First-principles data

[rev-vdW-DF2 with HSE06 band edges] polar orthorhombic O2Zr, Ag substituting for Zr, chemical potentials referenced to the elemental phases (remark: not checked against measurements): formation energy with Fermi level in mid gap = 10.09 eV, most stable charge with Fermi level in mid gap = -2 e
[HSE06] Be_In in free-standing monolayer InSe (remark: such sites, shapes and spins missed their lab check): net spin moment (charge +1) = 0.0 μB, distance from the Be atom to its nearest neighbour, Se (charge +1) = 2.15 Å, Bader charge of the Be atom (charge +1) = 1.62 e, net spin moment (charge 0) = 1 μB, distance from the Be atom to its nearest neighbour, Se (charge 0) = 2.20 Å, Bader charge of the Be atom (charge 0) = 1.53 e
[LDA] layered hexagonal (held flat) AlN with La on 16.7% of the cation sites, clamped to the wurtzite phase's (0001) plane at 0% biaxial strain, one quasi-random Al40La8N48 cell (remark: not checked against measurements): lattice constant a = 3.224 Å, lattice constant c = 5.085 Å
[B2GP-PLYP-D3(BJ)//ωB97X-D3(BJ)] gaseous As(NMe2), name: (dimethylamido)arsenic (remark: not checked against measurements; a ground state's spin is unsure): vertical electron affinity = 0.67 eV, adiabatic electron affinity = 0.77 eV
[r2SCAN] amorphous InZnO_x (In/Zn = 1/5), O atom (bonded to 1 In and 4 Zn; 2.87 Å from the defect) at interstitial H (charge +1; as a hydroxyl; nearest metals Zn at 2.4 Å, Zn at 2.4 Å, Zn at 2.4 Å, Zn at 2.5 Å and Zn at 2.5 Å) (remark: not checked against measurements; a learned potential made the glass; without the cell's charged background, about 0.2 eV higher per unit of positive charge; with the core hole its sign may differ): initial-state O 1s binding-energy shift (relative to its element's mean in the defect-free film) = 0.42 eV, initial-state O 1s binding-energy shift (relative to the same atom without the defect) = -0.05 eV
[transition-state theory on rev-vdW-DF2//r²SCAN+rVV10] Cu2O(100) with 5.6×10¹⁴ cm⁻² bridging OH (copper native oxide model), reaction O-H* + Ru(tmm)(CO)3 → O-Ru(CO)3(tmm·H)* (Ru(tmm)(CO)3 = tricarbonyl(trimethylenemethane)ruthenium), in-plane cell area 1.43 nm², pressure of the gas 10 Pa (remark: this method missed its lab check on sticking probabilities; the product can fall back, so it assumes a further step that takes 1 s; with estimated vibrations): log10 of the net rate per site in s⁻¹, ignoring competing reactions (150 °C) = -12.1, log10 of the net rate per site in s⁻¹, ignoring competing reactions (250 °C) = -12.4, log10 of the net rate per site in s⁻¹, ignoring competing reactions (350 °C) = -12.7, log10 of the net rate per site in s⁻¹, ignoring competing reactions (450 °C) = -12.8
[PBEsol] wurtzite-type GaN with lutetium substituted on 50% of the cation sites, zero pressure, one Ga24Lu24N48 SQS (remark: the same calculation in r2SCAN+rVV10 missed its lab check): optical permittivity perpendicular to c = 6.42, optical permittivity along c = 6.72
[rev-vdW-DF2] OH/NH-terminated β-Si3N4(0001) (6.0 and 6.0 nm⁻², respectively), ordered monolayer of the silanetriol C11H26O3Si (O-H* + R-Si(OH)3 → O-Si(OH)2R* + H2O, R = undecyl), 2-molecule cell, 4 molecules/nm² (remark: this kind of calculation missed its lab check; such tilts were far too large; the silanes aren't cross-linked): mean tilt of the tails from the surface normal = 5 degrees